DFT results

Task: estimate the r2SCAN+U result for BaMn(AsO4)2 [C2/m, #12] (at 600 K).
Answer: frequency below which heat is carried (50%) 144 cm-1 and frequency below which heat is carried (90%) 479 cm-1

Q: What does r2SCAN+rVV10 give for SrCaZnSbP [Cmc21, #36] (at 600 K)?
A: The frequency below which heat is carried (50%) is 38 cm-1 and the frequency below which heat is carried (90%) is 130 cm-1.